Crystal	Symmetry	System	Functional	Remark	Result
β-Si₃N₄(0001) substrate with 6.0 OH sites/nm² and 6.0 NH sites/nm²	-	ordered monolayer of the silanetriol C11H24O3Si (O-H* + R-Si(OH)3 → O-Si(OH)2R* + H2O, R = undec-10-enyl), 2 molecules per nm², 1 per cell	rev-vdW-DF2	not checked against measurements; the silanes aren't cross-linked; the uncoated surface has a lower, rebuilt form	ΔE_rxn per molecule (vs uncoated surface + gas, negative if favourable) -1.41 eV; energy change per unit area on reaction of the gas with the uncoated surface (negative if energy is released) -2.8 eV/nm²
dissociation of adsorbed CH₂CCHC(CH₂)O into CH₂C(O)CHCCH* and H* on Al-terminated NiAl(100)	-	-	r2SCAN+rVV10//rev-vdW-DF2	not checked against measurements	reaction energy for separately adsorbed reactants and products -0.31 eV
CoYGe₂	No. 63	averaged over orientations, single crystal with fully diffuse surfaces	r2SCAN + a Boltzmann size-effect model	not checked against measurements; its bulk resistivity comes from a calculation that missed its lab check	square-wire resistivity at 295 K and 5 nm linewidth 71.1 μΩ cm; square-wire resistivity at 295 K and 10 nm linewidth 49.7 μΩ cm; square-wire resistivity at 295 K and 20 nm linewidth 39.2 μΩ cm; square-wire resistivity at 295 K and 50 nm linewidth 33.3 μΩ cm
Ru (ruthenium)	No. 194	ordered alloy with Ta substituting for 1 of 16 Ru atoms, neutral Ru15Ta cell of symmetry P-6m2, in tension along [0001], other stresses relaxed	PBEsol	-	true tensile stress at 1% strain 5.64 GPa; true tensile stress at 2.5% strain 13.4 GPa; true tensile stress at 5% strain 24.8 GPa; true tensile stress at 7.5% strain 34.3 GPa; true tensile stress at 10% strain 41.1 GPa; true tensile stress at 11.2% strain 42.2 GPa
alpha-quartz germanium dioxide	-	Al-for-Ge substitution (AlGe), net spin 2 μB at charge +1 and 1 μB at charge 0, in a metastable form at charge +1	HSE06	-	ΔQ (+1/0) 3.76 amu^½ Å; largest single-atom relaxation between charge states +1 and 0 0.27 Å
wurtzite BeO	P63mc	Ca on Be's site	r2SCAN	-	minimum Ca–O interatomic distance in charge state +1 2.04 Å; magnitude of the Ca displacement from its lattice site for defect charge +1 0.16 Å; minimum Ca–O interatomic distance in charge state 0 2.05 Å; magnitude of the Ca displacement from its lattice site for defect charge 0 0.04 Å; minimum Ca–O interatomic distance in charge state -2 2.06 Å; magnitude of the Ca displacement from its lattice site for defect charge -2 0.16 Å
extra Ir atom in organosilicate glass (SiCOH) with CH₂ as a quarter of its bridges	-	charge -1, Fermi level at mid-gap, mean over cells' lowest sites	DD-PBE0 on r2SCAN geometries	not checked against measurements; the glass is a bond-switching model	solution energy referenced to the isolated Ir atom -1.34 eV
reaction of HCl with the tin silicate model compound SnF₃-OSi(OH)₃ to break the Sn–O bond under aqueous conditions	-	3 further explicit waters, etchant at 1 mol/L, its parts already together, a path on which the metal first binds the new group	r2SCAN-D4/SMD//B3LYP-D4	this method missed its lab check; includes the metal's uptake of water; the metal may hold too few waters; forms with a further bridge, which can be much lower, were left out	G(product complex) − G(separated reactants) at 25 °C -137.2 kJ/mol
aqueous-phase scission of the indium–nitrogen bond in In(OH)F(H₂O)-NHIn(OH)₂(H₂O) (a molecular model for InN) by the OH⁻ ion	-	3 further explicit waters, etchant at 1 mol/L, hydrolysis	ωB97M-V/SMD//B3LYP-D4	this method missed its lab check; includes the metal's uptake of water; the metal may hold too few waters; forms with a further bridge, which can be much lower, were left out	ΔG(separated reactants → reactant complex) at 25 °C -60.5 kJ/mol; G(product complex) − G(separated reactants) at 25 °C -75.0 kJ/mol
monoclinic hafnium oxide	-	Ni at an interstitial site (Niᵢ), in its lowest form at each charge	HSE06	the supercell may bias an open shell's anisotropy; not checked against measurements	change in formation energy per unit tensile biaxial strain in the (001) plane for charge state +1 with the Fermi level at the valence band maximum -124 meV/%; slope of defect formation energy vs. tensile strain, uniaxial stress along [100], charge +1, Fermi level at the valence band edge -56 meV/%
*CH₃OH → *CH₂OH + *H on Mo(321) predosed with fluorine to 10.8 atoms nm⁻²	-	1.11 nm² cell	r2SCAN+rVV10//rev-vdW-DF2	not checked against measurements	reaction energy for separately adsorbed reactants and products 0.59 eV
amorphous In-Ga-Zn oxide (In:Ga:Zn = 2:1:2)	-	O atom (neighbours Zn at 2.00 Å (which has 4 O), Zn at 2.08 Å (6 O), In at 2.11 Å (5 O), In at 2.16 Å (5 O); 2.46 Å from the defect) at an O vacancy (charge +2; the missing O was bonded to 2 In and 1 Zn; nearest metals In at 2.3 Å, Zn at 2.6 Å, Zn at 2.8 Å, In at 2.9 Å and Zn at 3.2 Å), 1 eV broadening, energy scale calibrated to ZnO's measured peak	LAK with a full core hole on r2SCAN geometries	not checked against measurements; a learned potential made the glass	peak absorption cross section at the oxygen K edge (1st peak out of 2) 0.95 Mb; O K-edge XAS intensity at the top of peak 2 of 2 (as a cross section) 0.68 Mb